BaPb3S4 [Cmmm] by r²SCAN shifted to the HSE06 gap with spin–orbit coupling → refractive index n_a at 589 nm 3.86, n_b(589 nm) 4.01, index of refraction for c-polarized light (589 nm) 3.91
CdGa4MnS8 [P-4] by r²SCAN shifted to the HSE06 gap → ordinary index n_o at 589 nm (E ⊥ c) 2.39, index of refraction for c-polarized light (589 nm) 2.37